First-principles data

At the PBEsol level, a (11-20)-cut slab of Zn₂YBaGe₂ (thickness: approx. 8 Å, indexing: ordered cell, substitution: Hg for outermost Zn) shows a DOS near E_F (about ±0.2 eV) of 0.656 states/eV per atom.

At the r2SCAN level, TaRh3 (space group P63/mmc) shows a DOS near E_F (about ±0.2 eV) of 0.645 states/eV per atom.